Simulation summary

Formula	Symmetry	System	Method	Remark	Result
MnFe4Al3	P4/mmm	-1% uniaxial strain along [001]	r²SCAN	doubtful: it relaxed to a cell whose proportions differ from the given one's by over 8%	electronic DOS in a window of about ±0.2 eV centered on the Fermi energy 0.684 states/eV per atom; degree of spin polarisation around EF -40.80 %; largest local spin magnetic moment μ_spin 3.142 μ_B; orbital magnetic moment μL of the most magnetic species 0.012 μ_B; strain energy Es 1.329 meV atom⁻¹; uniaxial stress σ (positive in tension) 2.603 GPa
eta-Sn4Au	Ccce	+2.4% uniaxial strain along [100]	LDA	-	electronic DOS in a window of about ±0.2 eV centered on the Fermi energy 0.459 states/eV per atom
orthorhombic AlZrHf5As2	Amm2	-	rev-vdW-DF2	-	electronic DOS in a window of about ±0.2 eV centered on the Fermi energy 0.281 states/eV per atom
rhombohedral Cu2NiBa	R3m	+2% biaxial strain in the (0001) plane	r²SCAN	-	electronic DOS in a window of about ±0.2 eV centered on the Fermi energy 0.543 states/eV per atom; average Fermi velocity 5.198 10⁵ m/s; strain energy Es 8.491 meV atom⁻¹; mean biaxial stress (tension positive) 3.423 GPa
tetragonal ZnPt5	P4/mmm	-	LDA (VWN)	-	electronic DOS in a window of about ±0.2 eV centered on the Fermi energy 1.285 states/eV per atom
CuGa3	Cmmm	-	LDA	-	electronic DOS in a window of about ±0.2 eV centered on the Fermi energy 0.368 states/eV per atom; average Fermi velocity 11.44 10⁵ m/s
tetragonal AuNb3	P4/nmm	-	PBEsol	-	electronic DOS in a window of about ±0.2 eV centered on the Fermi energy 0.866 states/eV per atom
trigonal V2ZrSiC4	P3m1	on the lattice of ZrMo2SiC4	r²SCAN	-	electronic DOS in a window of about ±0.2 eV centered on the Fermi energy 0.307 states/eV per atom; degree of spin polarisation around EF 84.09 %; largest local spin magnetic moment μ_spin 1.092 μ_B
hexagonal WCdN2	P6_3/mmc	-	PBEsol	-	electronic DOS in a window of about ±0.2 eV centered on the Fermi energy 0.122 states/eV per atom; isotropic shear modulus μ (Hill approximation) 75.88 GPa; E_VRH 203.0 GPa; elastic stiffness c11 475.9 GPa; elastic stiffness c12 170.8 GPa; elastic stiffness c13 95.90 GPa
orthorhombic CoNb4	Ibam	on the lattice of Zr4Co	r²SCAN	-	electronic DOS in a window of about ±0.2 eV centered on the Fermi energy 1.335 states/eV per atom
tetragonal InAlPt	P4/nmm	-	HSE06	-	electronic DOS in a window of about ±0.2 eV centered on the Fermi energy 0.338 states/eV per atom
rhombohedral WTa3B3	R3m	on the lattice of Ta3WC3	r²SCAN	-	electronic DOS in a window of about ±0.2 eV centered on the Fermi energy 0.375 states/eV per atom